Computed values

Compound  System  Theory  Remark  Energy relative to 0.75 perovskite BaTiO3 + 0.25 perovskite KNbO3 [meV per formula unit]
perovskite BaTiO3 with 2 K for Ba and 2 Nb for Ti in 8 formula units  one quasi-random cell, stress-free  DFT (LDA)  not checked against measurements  39.0